When C15 YPt2 is calculated with G0W0@r²SCAN, the excited-electron lifetime at 2 eV from one-shot GW is 6.1 fs, the mean free path for inelastic scattering of 2 eV electrons at the G0W0 level is 1.7 nm, the mean free path for inelastic scattering of 5 eV electrons at the G0W0 level is 0.69 nm, the inelastic lifetime τ of 2 eV holes in the G0W0 approximation is 8.8 fs and the hole IMFP at 2 eV (G0W0) is 2.2 nm. We ran G0W0@r²SCAN on V3Re2Ge (P6_3/mmc, #194) and found that its excited-electron lifetime at 2 eV from one-shot GW is 7.5 fs, its mean free path for inelastic scattering of 2 eV electrons at the G0W0 level is 1.6 nm, its mean free path for inelastic scattering of 5 eV electrons at the G0W0 level is 0.5 nm, its inelastic lifetime τ of 2 eV holes in the G0W0 approximation is 6.2 fs and its hole IMFP at 2 eV (G0W0) is 1.4 nm. We ran G0W0@r²SCAN on Ag4SbSe5 (I4/m, #87) and found that its excited-electron lifetime at 2 eV from one-shot GW is 14.3 fs, its mean free path for inelastic scattering of 2 eV electrons at the G0W0 level is 11.1 nm, its mean free path for inelastic scattering of 5 eV electrons at the G0W0 level is 1.4 nm, its inelastic lifetime τ of 2 eV holes in the G0W0 approximation is 2.9 fs and its hole IMFP at 2 eV (G0W0) is 1.2 nm. When Pd2BiTe (P-6m2, #187) is calculated with G0W0@r²SCAN, the excited-electron lifetime at 2 eV from one-shot GW is 8.3 fs, the mean free path for inelastic scattering of 2 eV electrons at the G0W0 level is 5.7 nm, the mean free path for inelastic scattering of 5 eV electrons at the G0W0 level is 2.2 nm, the inelastic lifetime τ of 2 eV holes in the G0W0 approximation is 7.4 fs and the hole IMFP at 2 eV (G0W0) is 2.1 nm. When Sr2Au2Sn (Immm, #71) is calculated with G0W0@r²SCAN, the excited-electron lifetime at 2 eV from one-shot GW is 7.9 fs, the mean free path for inelastic scattering of 2 eV electrons at the G0W0 level is 3.9 nm, the mean free path for inelastic scattering of 5 eV electrons at the G0W0 level is 0.89 nm, the inelastic lifetime τ of 2 eV holes in the G0W0 approximation is 5.2 fs and the hole IMFP at 2 eV (G0W0) is 3.5 nm. When Ti2AlN (P6_3/mmc, #194) is calculated with G0W0@r²SCAN, the excited-electron lifetime at 2 eV from one-shot GW is 5.3 fs, the mean free path for inelastic scattering of 2 eV electrons at the G0W0 level is 1.41 nm, the mean free path for inelastic scattering of 5 eV electrons at the G0W0 level is 0.5 nm, the inelastic lifetime τ of 2 eV holes in the G0W0 approximation is 5.3 fs and the hole IMFP at 2 eV (G0W0) is 1.8 nm. When Hf3C2N (Immm) (start: r²SCAN) is calculated with G0W0@r²SCAN, the excited-electron lifetime at 2 eV from one-shot GW is 10.8 fs, the mean free path for inelastic scattering of 2 eV electrons at the G0W0 level is 10.0 nm, the inelastic lifetime τ of 2 eV holes in the G0W0 approximation is 19.5 fs, the hole IMFP at 2 eV (G0W0) is 11.1 nm and the mean free path for inelastic scattering of 5 eV electrons at the G0W0 level is 1.6 nm. We ran G0W0@r²SCAN on Y3C5 (P4/mmm, #123) and found that its excited-electron lifetime at 2 eV from one-shot GW is 4.3 fs, its mean free path for inelastic scattering of 2 eV electrons at the G0W0 level is 1.8 nm, its mean free path for inelastic scattering of 5 eV electrons at the G0W0 level is 0.6 nm, its inelastic lifetime τ of 2 eV holes in the G0W0 approximation is 4.1 fs and its hole IMFP at 2 eV (G0W0) is 1.1 nm. We ran G0W0@r²SCAN on cubic vanadium carbide and found that its excited-electron lifetime at 2 eV from one-shot GW is 2.9 fs, its mean free path for inelastic scattering of 2 eV electrons at the G0W0 level is 0.7 nm, its mean free path for inelastic scattering of 5 eV electrons at the G0W0 level is 0.9 nm, its inelastic lifetime τ of 2 eV holes in the G0W0 approximation is 6.3 fs and its hole IMFP at 2 eV (G0W0) is 4.4 nm. We ran G0W0@r²SCAN on ScZr4N4 (I4/m, #87) and found that its excited-electron lifetime at 2 eV from one-shot GW is 6.7 fs, its mean free path for inelastic scattering of 2 eV electrons at the G0W0 level is 2.9 nm, its mean free path for inelastic scattering of 5 eV electrons at the G0W0 level is 0.5 nm, its inelastic lifetime τ of 2 eV holes in the G0W0 approximation is 5.1 fs and its hole IMFP at 2 eV (G0W0) is 1.6 nm. We ran G0W0@r²SCAN on Cu5ZnP (P4/mmm, #123) and found that its excited-electron lifetime at 2 eV from one-shot GW is 10.6 fs, its mean free path for inelastic scattering of 2 eV electrons at the G0W0 level is 9.5 nm, its mean free path for inelastic scattering of 5 eV electrons at the G0W0 level is 3.18 nm, its inelastic lifetime τ of 2 eV holes in the G0W0 approximation is 12.3 fs and its hole IMFP at 2 eV (G0W0) is 2.8 nm. We ran G0W0@r²SCAN on YRh2Si (Fm-3m, #225) and found that its excited-electron lifetime at 2 eV from one-shot GW is 7.2 fs, its mean free path for inelastic scattering of 2 eV electrons at the G0W0 level is 5.0 nm, its mean free path for inelastic scattering of 5 eV electrons at the G0W0 level is 1.4 nm, its inelastic lifetime τ of 2 eV holes in the G0W0 approximation is 7.3 fs and its hole IMFP at 2 eV (G0W0) is 2.0 nm. When Ni4SnSb12 (Im-3, #204) is calculated with G0W0@r²SCAN, the excited-electron lifetime at 2 eV from one-shot GW is 8.2 fs, the mean free path for inelastic scattering of 2 eV electrons at the G0W0 level is 4.6 nm, the mean free path for inelastic scattering of 5 eV electrons at the G0W0 level is 1.2 nm, the inelastic lifetime τ of 2 eV holes in the G0W0 approximation is 8.7 fs and the hole IMFP at 2 eV (G0W0) is 1.4 nm. We ran G0W0@r²SCAN on NiIrB (Fdd2, #43) and found that its excited-electron lifetime at 2 eV from one-shot GW is 6.3 fs, its mean free path for inelastic scattering of 2 eV electrons at the G0W0 level is 2.34 nm, its mean free path for inelastic scattering of 5 eV electrons at the G0W0 level is 0.9 nm, its inelastic lifetime τ of 2 eV holes in the G0W0 approximation is 1.5 fs and its hole IMFP at 2 eV (G0W0) is 0.2 nm. When Nb3S2 (I4/mmm) is calculated with G0W0@r²SCAN, the excited-electron lifetime at 2 eV from one-shot GW is 5.1 fs, the mean free path for inelastic scattering of 2 eV electrons at the G0W0 level is 2.2 nm, the mean free path for inelastic scattering of 5 eV electrons at the G0W0 level is 0.6 nm, the inelastic lifetime τ of 2 eV holes in the G0W0 approximation is 7.5 fs and the hole IMFP at 2 eV (G0W0) is 2.6 nm. We ran G0W0@r²SCAN on Sc2TeI2 (R-3m, #166) and found that its excited-electron lifetime at 2 eV from one-shot GW is 1.7 fs, its mean free path for inelastic scattering of 2 eV electrons at the G0W0 level is 0.3 nm and its mean free path for inelastic scattering of 5 eV electrons at the G0W0 level is 0.6 nm. When Ta2Rh3Ge (P6_3/mmc, #194) is calculated with G0W0@r²SCAN, the excited-electron lifetime at 2 eV from one-shot GW is 6.0 fs, the mean free path for inelastic scattering of 2 eV electrons at the G0W0 level is 1.7 nm, the mean free path for inelastic scattering of 5 eV electrons at the G0W0 level is 0.7 nm, the inelastic lifetime τ of 2 eV holes in the G0W0 approximation is 5.9 fs and the hole IMFP at 2 eV (G0W0) is 1.7 nm. We ran G0W0@r²SCAN on Ba5AlI4 (I4/m, #87) and found that its excited-electron lifetime at 2 eV from one-shot GW is 2.6 fs, its mean free path for inelastic scattering of 2 eV electrons at the G0W0 level is 0.8 nm and its mean free path for inelastic scattering of 5 eV electrons at the G0W0 level is 0.286 nm. We ran G0W0@r²SCAN on ZrCoGe2 (P4/nmm, #129) and found that its excited-electron lifetime at 2 eV from one-shot GW is 8.08 fs, its mean free path for inelastic scattering of 2 eV electrons at the G0W0 level is 3.4 nm, its mean free path for inelastic scattering of 5 eV electrons at the G0W0 level is 0.9 nm, its inelastic lifetime τ of 2 eV holes in the G0W0 approximation is 4.5 fs and its hole IMFP at 2 eV (G0W0) is 0.9 nm. We ran G0W0@r²SCAN on SrPtSi (P2_13, #198) and found that its excited-electron lifetime at 2 eV from one-shot GW is 5.8 fs, its mean free path for inelastic scattering of 2 eV electrons at the G0W0 level is 1.9 nm, its mean free path for inelastic scattering of 5 eV electrons at the G0W0 level is 0.8 nm, its inelastic lifetime τ of 2 eV holes in the G0W0 approximation is 6.0 fs and its hole IMFP at 2 eV (G0W0) is 1.7 nm. When Ni4Al3Ge (R3, #146) is calculated with G0W0@r²SCAN, the excited-electron lifetime at 2 eV from one-shot GW is 8.8 fs, the mean free path for inelastic scattering of 2 eV electrons at the G0W0 level is 4.9 nm, the mean free path for inelastic scattering of 5 eV electrons at the G0W0 level is 2.4 nm, the inelastic lifetime τ of 2 eV holes in the G0W0 approximation is 10.4 fs and the hole IMFP at 2 eV (G0W0) is 0.9 nm. When ZrNb3C4 (R-3m, #166) is calculated with G0W0@r²SCAN, the excited-electron lifetime at 2 eV from one-shot GW is 8.0 fs, the mean free path for inelastic scattering of 2 eV electrons at the G0W0 level is 3.7 nm, the mean free path for inelastic scattering of 5 eV electrons at the G0W0 level is 1.5 nm, the inelastic lifetime τ of 2 eV holes in the G0W0 approximation is 12.8 fs and the hole IMFP at 2 eV (G0W0) is 9.2 nm. When rock-salt yttrium monosulfide is calculated with G0W0@r²SCAN, the excited-electron lifetime at 2 eV from one-shot GW is 5.3 fs, the mean free path for inelastic scattering of 2 eV electrons at the G0W0 level is 4.4 nm, the mean free path for inelastic scattering of 5 eV electrons at the G0W0 level is 1.1 nm, the inelastic lifetime τ of 2 eV holes in the G0W0 approximation is 2.8 fs and the hole IMFP at 2 eV (G0W0) is 1.9 nm. When Rh4SnSb (Pmn2_1, #31) (start: r²SCAN) is calculated with G0W0@r²SCAN, the excited-electron lifetime at 2 eV from one-shot GW is 6.4 fs, the mean free path for inelastic scattering of 2 eV electrons at the G0W0 level is 2.99 nm, the inelastic lifetime τ of 2 eV holes in the G0W0 approximation is 2.8 fs, the hole IMFP at 2 eV (G0W0) is 0.4 nm and the mean free path for inelastic scattering of 5 eV electrons at the G0W0 level is 1.3 nm.